{"compound": "Sn₂Ru₃Sc", "space_group": "P3̄m1, No. 164", "system": "(101̄0) facet, 3.9-Å-thick slab", "method": "r²SCAN", "work function [eV]": 3.1}
{"compound": "CuFeZr₃", "space_group": "C2/m, No. 12", "system": "(100) facet, 7.8-Å-thick slab", "method": "PBEsol", "work function [eV]": 3.0}
{"compound": "Co₂La", "space_group": "P6/mmm, No. 191", "system": "(112̄0) facet, 9.7-Å-thick slab", "method": "PBEsol", "work function [eV]": 3.4}
{"compound": "PdAuIn2", "space_group": "P4/mmm", "system": "(110) surface, 7.0 Å film", "method": "BEEF-vdW", "work function [eV]": 4.6}
{"compound": "Al₂PAs", "space_group": "P6̄m2, No. 187", "system": "(112̄0) facet, 10.9-Å-thick slab", "method": "PBEsol+D3(BJ)", "work function [eV]": 5.5}
{"compound": "Cu₄Ni₂Y", "space_group": "I4/mmm, No. 139", "system": "(101) facet, 11.3-Å-thick slab", "method": "r²SCAN", "work function [eV]": 4.6}
{"compound": "Nb₂ZrN", "space_group": "P4/nmm, No. 129", "system": "(100) facet, 8.2-Å-thick slab", "method": "LDA", "work function [eV]": 3.7}
{"compound": "Sc₂SbTe", "space_group": "P4/mmm, No. 123", "system": "(110) facet, 8.7-Å-thick slab", "method": "BEEF-vdW", "work function [eV]": 3.7}
{"compound": "AlCrTaC", "system": "(101̄0)-cut slab, ~8 Å thick, indexed on the ordered crystal's axes, outermost Al replaced by Si", "method": "r²SCAN", "remark": "doubtful", "work function [eV]": 4.4}
{"compound": "AuAl8", "space_group": "I4/mmm", "system": "(100) surface, 8.5 Å film", "method": "HSE06", "work function [eV]": 3.9}
{"compound": "Rh₃RuHf₄", "space_group": "I4/mmm, No. 139", "system": "(100) facet, 4.5-Å-thick slab", "method": "HSE06", "work function [eV]": 3.9}
{"compound": "Sc2Pd2Ag", "space_group": "P4/mbm", "system": "(100) surface, 7.3 Å film", "method": "r²SCAN", "work function [eV]": 3.3}
{"compound": "TiNi2Si3", "space_group": "I4/mmm", "system": "(101) surface, 3.7 Å film", "method": "r²SCAN+rVV10", "work function [eV]": 4.6}
{"compound": "YPd2Si", "space_group": "P63/mmc", "system": "(11-20) surface, 10.6 Å film", "method": "r²SCAN+D3(BJ)-ATM", "work function [eV]": 4.0}
{"compound": "Ti₃HfC₂N₂", "space_group": "P4mm, No. 99", "system": "(110) facet, 10.9-Å-thick slab", "method": "MS1", "work function [eV]": 3.1}
{"compound": "Ir₂USi₂", "space_group": "P4/nmm, No. 129", "system": "(100) facet, 4.1-Å-thick slab", "method": "PBEsol", "remark": "not the ground state", "work function [eV]": 3.6}
{"compound": "Ni₆GeTe₂", "space_group": "I4mm, No. 107", "system": "(100) facet, 3.7-Å-thick slab", "method": "r²SCAN", "work function [eV]": 4.6}
{"compound": "SnAg₃", "space_group": "I4/mmm, No. 139", "system": "(100) facet, 8.4-Å-thick slab", "method": "LDA", "work function [eV]": 4.7}
{"compound": "NbTa₄Ti₂", "space_group": "P1̄, No. 2", "system": "(010) facet, 12.2-Å-thick slab", "method": "PBEsol", "work function [eV]": 4.1}
{"compound": "BaMg3Ga2", "space_group": "C2/m", "system": "(110) surface, 8.8 Å film", "method": "MS1", "work function [eV]": 3.0}
{"compound": "In₄Sr₂Ba₃", "space_group": "P3̄m1, No. 164", "system": "(101̄1) facet, 4.6-Å-thick slab", "method": "WC", "work function [eV]": 1.5}
{"compound": "BaAgGa3", "space_group": "I4mm", "system": "(100) surface, 6.7 Å film", "method": "HSE06", "work function [eV]": 3.2}
{"compound": "AuTa", "system": "(101)-cut slab, approximately 12 Å thick, {111} in cubic notation, with zirconium replacing the outermost tantalum", "method": "HSE06", "work function [eV]": 4.1}
{"compound": "TaAs₂", "space_group": "C2/m, No. 12", "system": "(010) facet, 6.7-Å-thick slab", "method": "r²SCAN", "remark": "doubtful", "work function [eV]": 4.7}
{"compound": "PtRh₂", "space_group": "P3̄m1, No. 164", "system": "(0001) facet, 19.9-Å-thick slab", "method": "r²SCAN", "work function [eV]": 5.2}
{"compound": "ZrSc₂YSb₂", "space_group": "I4mm, No. 107", "system": "(100) facet, 6.2-Å-thick slab", "method": "HSE12s", "work function [eV]": 3.4}
{"compound": "MoNbSe₄", "space_group": "C2/m, No. 12", "system": "free-standing 2D crystal, 3 layers thick", "method": "HSE06+D3(BJ)", "work function [eV]": 5.7}
{"compound": "Ni₂PdCoFe₂", "system": "(100)-cut slab, ~11 Å thick, indexed on the ordered crystal's axes, outermost Ni replaced by Ir", "method": "PBEsol", "work function [eV]": 4.8}
{"compound": "Cu₄NiRh", "space_group": "P4/mmm, No. 123", "system": "(110) facet, 3.6-Å-thick slab", "method": "r²SCAN", "remark": "doubtful", "work function [eV]": 4.8}
{"compound": "Ru₃Cr", "space_group": "P6₃/mmc, No. 194", "system": "(0001) facet, 6.3-Å-thick slab", "method": "r²SCAN", "remark": "doubtful", "work function [eV]": 4.7}
{"compound": "Hf₂Se₃", "space_group": "C2/c, No. 15", "system": "(010) facet, 5.6-Å-thick slab", "method": "HSE06", "work function [eV]": 3.9}
{"compound": "Pt₅Rh₅Nb₂", "space_group": "C2/m, No. 12", "system": "(100) facet, 15.6-Å-thick slab", "method": "HSE06", "work function [eV]": 4.6}